First-principles data

YAgSe2 [P212121] by mBJ → calculated direct gap E_g,dir 1.739 eV